Computed values

compound  space group  method  lattice thermal conductivity along a at 300 K by the Boltzmann equation in r2SCAN [W/(m K)]  lattice thermal conductivity along b at 300 K by the Boltzmann equation in r2SCAN [W/(m K)]  lattice thermal conductivity along c at 300 K by the Boltzmann equation in r2SCAN [W/(m K)]  free path beyond which half of the heat is carried at 300 K by the Boltzmann equation in r2SCAN [nm]  mean lattice thermal conductivity with one isotope of each element at 300 K by the Boltzmann equation in r2SCAN [W/(m K)]  share of the heat-carrying phonons' scattering that is by four-phonon collisions at 300 K by the Boltzmann equation in r2SCAN [%]
Sr2VN3  C2/c  DFT (r2SCAN)  2.16  1.47  1.57  3.6  1.74  20.5